Calculated properties

formula & system & method & remark & result \\
\hline
reaction between adsorbed Al(N(CH3)2)3 and adsorbed CuI that yields adsorbed Al(N(CH3)2)3I and an adsorbed Cu atom on the Al-terminated (001) surface of θ-CuAl2 & - & harmonic transition-state theory on r2SCAN+rVV10//rev-vdW-DF2 & the same calculation in rev-vdW-DF2 missed its lab check on barriers; the surface itself rearranges; the saddle is only one stage's, and another may be higher; DFT didn't follow the whole path & log₁₀(k_−1/s⁻¹), reverse step, per site with θ = 1 for each reacting adsorbate, T = 300 °C 0.5 \\
*RuCl4 + *AlH3 → *AlH3Cl + *RuCl3 on Al-terminated RuAl(100) & - & harmonic transition-state theory on optB88-vdW//rev-vdW-DF2 & the same calculation in rev-vdW-DF2 missed its lab check on barriers; a bond is so stretched that an adsorbate may be little more than its pieces & log₁₀(k_−1/s⁻¹), reverse step, per site with θ = 1 for each reacting adsorbate, T = 300 °C 1.7 \\
elementary step *CH3CH2CH3 → *CH3CHCH3 + *H on tetragonal-phase MoSi2(110) with mixed Mo/Si termination & - & harmonic transition-state theory on RPBE//rev-vdW-DF2 & - & log₁₀(k_−1/s⁻¹), reverse step, per site with θ = 1 for each reacting adsorbate, T = 300 °C 8.2; log10 of the fraction of gas-phase collisions with the surface that lead to reaction at 300 °C -14.9 \\
reaction Ru(C2H5)Cp(CO)2* → Ru(C2H5)Cp(CO)* + CO* on Ru(10-11) & - & harmonic transition-state theory on rev-vdW-DF2 & this method missed its lab check on barriers; a bond is so stretched that an adsorbate may be little more than its pieces; the saddle is mainly another motion than the bond's breaking & log₁₀(k_−1/s⁻¹), reverse step, per site with θ = 1 for each reacting adsorbate, T = 300 °C -3.9 \\
elementary step SiH3I* + * → SiH2I* + H* on tetragonal WSi2(112) with Si termination & - & harmonic transition-state theory on RPBE//rev-vdW-DF2 & DFT didn't follow the whole path & log₁₀(k_−1/s⁻¹), reverse step, per site with θ = 1 for each reacting adsorbate, T = 300 °C -0.1; log10 of the fraction of gas-phase collisions with the surface that lead to reaction at 300 °C -7.3 \\
decomposition of SiClI3* into SiI3* and Cl* over Si/Ti-terminated TiSi2(131) in the C54 phase (lattice constants ordered a < b < c) & - & harmonic transition-state theory on r2SCAN+rVV10//rev-vdW-DF2 & the same calculation in rev-vdW-DF2 missed its lab check on barriers; it probably has a faster way to split; only an estimate, as no saddle converged; a reactant or product has no intact minimum & log₁₀(k_−1/s⁻¹), reverse step, per site with θ = 1 for each reacting adsorbate, T = 300 °C -2.6 \\
*Al(C2H5)3 + *TiF4 → *Al(C2H5)3F + *TiF3 on Al-terminated Al3Ti(110) & - & harmonic transition-state theory on rev-vdW-DF2 & this method missed its lab check on barriers; only an estimate, as no saddle converged; a reactant or product has no intact minimum & log₁₀(k_−1/s⁻¹), reverse step, per site with θ = 1 for each reacting adsorbate, T = 300 °C 7.0 \\
reaction Rh(cyclo[CH2CHCHCHCHCH])(EtCp)* → Rh(EtCp)* + cyclo[CH2CHCHCHCHCH]* on Rh(211) & - & harmonic transition-state theory on optB88-vdW//rev-vdW-DF2 & the same calculation in rev-vdW-DF2 missed its lab check on barriers & log₁₀(k_−1/s⁻¹), reverse step, per site with θ = 1 for each reacting adsorbate, T = 300 °C 6.6 \\
*Al(CH3)2 + *TaCl5 → *Al(CH3)2Cl + *TaCl4 on Al-terminated Al3Ta(110) & - & harmonic transition-state theory on RPBE//rev-vdW-DF2 & the program warned about an electronic state & log₁₀(k_−1/s⁻¹), reverse step, per site with θ = 1 for each reacting adsorbate, T = 300 °C -0.9 \\
the reaction MoO2F* → MoO2* + F* on Mo(110) precovered with 16.9 Si per nm² & 1.12 nm² cell & harmonic transition-state theory on r2SCAN+rVV10//rev-vdW-DF2 & the same calculation in rev-vdW-DF2 missed its lab check on clean surfaces' barriers; the barrier may be too high, as the path starts above the reactants' lowest state & log₁₀(k_−1/s⁻¹), reverse step, per site with θ = 1 for each reacting adsorbate, T = 300 °C -0.4 \\
the reaction SiI2* → SiI* + I* on Si-terminated TaSi2(10-12) & - & harmonic transition-state theory on optB88-vdW//rev-vdW-DF2 & the same calculation in rev-vdW-DF2 missed its lab check on barriers; the surface itself rearranges & log₁₀(k_−1/s⁻¹), reverse step, per site with θ = 1 for each reacting adsorbate, T = 300 °C 4.9 \\
surface reaction AlI3_ads → AlI2_ads + I_ads on CoAl(110), Al/Co termination & - & harmonic transition-state theory on rev-vdW-DF2 & this method missed its lab check on barriers; a bond is so stretched that an adsorbate may be little more than its pieces; it probably has a faster way to split & log₁₀(k_−1/s⁻¹), reverse step, per site with θ = 1 for each reacting adsorbate, T = 300 °C 6.9 \\
elementary step CO2* → CO* + O* on the Si-terminated (011) surface of PtSi (axes b < a < c) & - & harmonic transition-state theory on optB88-vdW//rev-vdW-DF2 & the same calculation in rev-vdW-DF2 missed its lab check on barriers; the surface itself rearranges & log₁₀(k_−1/s⁻¹), reverse step, per site with θ = 1 for each reacting adsorbate, T = 300 °C 11.3 \\
reaction IrCp(CO)2* → Ir(CO)2* + (Cp)* on Ir(211) & - & harmonic transition-state theory on rev-vdW-DF2 & this method missed its lab check on barriers; the barrier may be too low, as DFT didn't follow the whole path; it probably has a faster way to split; an earlier saddle may be higher & log₁₀(k_−1/s⁻¹), reverse step, per site with θ = 1 for each reacting adsorbate, T = 300 °C 5.7; log10 of the fraction of gas-phase collisions with the surface that lead to reaction at 300 °C 0.0 \\
the reaction WOBr4* → WOBr3* + Br* on W(110) & - & harmonic transition-state theory on optB88-vdW//rev-vdW-DF2 & the same calculation in rev-vdW-DF2 missed its lab check on barriers; a bond is so stretched that an adsorbate may be little more than its pieces; no saddle, as the path falls straight to the products; a reactant or product has no intact minimum & log₁₀(k_−1/s⁻¹), reverse step, per site with θ = 1 for each reacting adsorbate, T = 300 °C 3.0 \\
AlH(CH3)Cl* dissociation into AlHCl* and CH3* on the Al/Rh-terminated RhAl(110) surface & - & harmonic transition-state theory on r2SCAN+rVV10//rev-vdW-DF2 & the same calculation in rev-vdW-DF2 missed its lab check on barriers; a bond is so stretched that an adsorbate may be little more than its pieces & log₁₀(k_−1/s⁻¹), reverse step, per site with θ = 1 for each reacting adsorbate, T = 300 °C 8.2 \\
reaction N(CH3)2* + N2H4* → HN(CH3)2* + NH2NH* on Mo/N-terminated β-Mo2N(001) & - & harmonic transition-state theory on rev-vdW-DF2 & this method missed its lab check on barriers & log₁₀(k_−1/s⁻¹), reverse step, per site with θ = 1 for each reacting adsorbate, T = 300 °C 8.0 \\
conversion of hexafluoroacetylacetonate and NH3 to hexafluoroacetylacetone (enol) and NH2 on copper (111) (all species adsorbed) & Hhfac: hexafluoroacetylacetone (enol), hfac: hexafluoroacetylacetonate & harmonic transition-state theory on optB88-vdW//rev-vdW-DF2 & the same calculation in rev-vdW-DF2 missed its lab check on barriers & log₁₀(k_−1/s⁻¹), reverse step, per site with θ = 1 for each reacting adsorbate, T = 300 °C 12.0 \\